Q: What does GAM give for Chevrel-phase Mo3S4?
A: The ΔEf is -0.39 eV atom⁻¹.

Q: What does DFT (LDA) give for Pt5IrMo2 [Amm2]?
A: The computed band gap is 0.00 eV.